Simulation summary

According to DFT-r2SCAN, tetragonal HfCuSi2 (space group P4/nmm) ((001)-plane biaxial strain: +2.4%) has a density of states N(E) averaged over approximately E_F ± 0.2 eV of 0.402 states/eV per atom, a strain-induced change in total energy of 12.68 meV/atom and a half-trace of the in-plane stress tensor (compression negative) of 5.425 GPa.
According to SCAN+rVV10, cubic TaAuZn2 (space group Fm-3m) has a density of states N(E) averaged over approximately E_F ± 0.2 eV of 0.618 states/eV per atom and an average v_F of 3.485 10⁵ m/s.
At the r2SCAN+SOC level, D022 TaNi3 (space group I4/mmm) shows a density of states N(E) averaged over approximately E_F ± 0.2 eV of 0.369 states/eV per atom and an average v_F of 4.450 10⁵ m/s.
At the rVV10 level, 2H-NbSe2 (space group P63/mmc) (+4.5% shear strain between [1-100] and [0001]) shows a density of states N(E) averaged over approximately E_F ± 0.2 eV of 1.008 states/eV per atom, a strain-induced change in total energy of 0.617 meV/atom and a shear stress of 0.155 GPa.